Q: What does r²SCAN ΔSCF give for a Hf atom (bonded to 7 O at 2.07 to 2.24 Å and 1 N at 2.73 Å; bonded to the added O; 2.6 Å into the amorphous HfO2 from the electrode's outer plane) at interstitial O (1.8 Å into the amorphous HfO2 from the electrode's outer plane) in a stack of TiN(001)–amorphous HfO2–TiN(001) junction with O added at an areal density of 5.2 nm⁻² (remark: atoms' shifts narrowly missed their lab check; one small model of the interface; the stack has a lower, rebuilt form; includes a wider rearrangement of the stack; atoms move off their sites; the shift's zero is unsure by a few tenths of an eV; the frozen core made Hf's shifts 21% too large in test molecules)?
A: The Hf 4f CLS vs. the mean BE 3–5.5 Å from the metal in defect-free a-HfO2 is -0.23 eV.